Calculated properties

Within r²SCAN, the cerium ruthenium boride CeRu4B4 [I41/acd, No. 142] is found to have an elastic tensor component C11 of 454 GPa, an elastic tensor component C12 of 150 GPa, an elastic tensor component C13 of 172 GPa, an elastic tensor component C33 of 447 GPa, an elastic tensor component C44 of 142 GPa and an elastic tensor component C66 of 111 GPa.
C8H7CuIN3 [P-1, No. 2] was studied in r2SCAN+rVV10, where its elastic tensor component C11 equals 26.1 GPa, its elastic tensor component C12 equals 15.6 GPa, its elastic tensor component C13 equals 9.2 GPa, its elastic tensor component C22 equals 19.1 GPa, its elastic tensor component C23 equals 11.3 GPa and its elastic tensor component C33 equals 22.5 GPa.
ScPSe4 [C2/m, No. 12] was studied in r2SCAN+rVV10, where its elastic tensor component C44 equals 3.9 GPa, its elastic tensor component C55 equals 15.0 GPa, its elastic tensor component C66 equals 27.0 GPa, its elastic tensor component C15 equals 2.5 GPa, its elastic tensor component C25 equals 5.1 GPa and its elastic tensor component C35 equals -2.1 GPa.
Within r²SCAN, the ruthenium gallium boride Ru2GaB [Cmcm, No. 63] is found to have an elastic tensor component C44 of 126 GPa, an elastic tensor component C55 of 123 GPa and an elastic tensor component C66 of 134 GPa.
NaCaMn3Si5O15H [P-1, No. 2] was studied in r2SCAN+U, where its elastic tensor component C45 equals -1.9 GPa, its elastic tensor component C46 equals -3.0 GPa and its elastic tensor component C56 equals 3.0 GPa.
the Ba-Ag-Ga compound Ba2AgGa [P21/m, No. 11] was studied in r²SCAN, where its elastic tensor component C11 equals 40.2 GPa, its elastic tensor component C12 equals 11.5 GPa, its elastic tensor component C13 equals 19.8 GPa, its elastic tensor component C22 equals 50.4 GPa, its elastic tensor component C23 equals 17.2 GPa and its elastic tensor component C33 equals 38.8 GPa.
Within r2SCAN+U, the titanium tantalum oxide TiTa2O6 [C2/m, No. 12] is found to have an elastic tensor component C11 of 417 GPa, an elastic tensor component C12 of 109 GPa, an elastic tensor component C13 of 185 GPa, an elastic tensor component C22 of 484 GPa, an elastic tensor component C23 of 127 GPa and an elastic tensor component C33 of 398 GPa.
Within r2SCAN+rVV10, Cu2As2Se5 [C2/m, No. 12] is found to have an elastic tensor component C44 of 27.5 GPa, an elastic tensor component C55 of 8.3 GPa, an elastic tensor component C66 of 9.9 GPa, an elastic tensor component C15 of -1.9 GPa, an elastic tensor component C25 of -0.7 GPa and an elastic tensor component C35 of -7.8 GPa.
the palladium zirconium fluoride PdZrF6 [P-31c, No. 163] was studied in r²SCAN, where its elastic tensor component C11 equals 44.6 GPa, its elastic tensor component C12 equals 16.3 GPa, its elastic tensor component C13 equals 29.8 GPa, its elastic tensor component C33 equals 73.0 GPa, its elastic tensor component C44 equals 38.2 GPa and its elastic tensor component C15 equals -5.4 GPa.
Ca2GeTe3 [Immm] was studied in r2SCAN+rVV10, where its elastic tensor component C11 equals 80.2 GPa, its elastic tensor component C12 equals 10.9 GPa, its elastic tensor component C13 equals 40.9 GPa, its elastic tensor component C22 equals 115 GPa, its elastic tensor component C23 equals 11.6 GPa and its elastic tensor component C33 equals 82.9 GPa.
Within r²SCAN, molybdenum trioxide [Cmcm, No. 63] is found to have an elastic tensor component C44 of 59.5 GPa, an elastic tensor component C55 of 58.4 GPa and an elastic tensor component C66 of 33.9 GPa.
the lanthanum bismuth oxide La2BiO5 [C2, No. 5] was studied in r²SCAN, where its elastic tensor component C11 equals 186 GPa, its elastic tensor component C12 equals 58.5 GPa, its elastic tensor component C13 equals 56.8 GPa, its elastic tensor component C22 equals 129 GPa, its elastic tensor component C23 equals 57.1 GPa and its elastic tensor component C33 equals 197 GPa.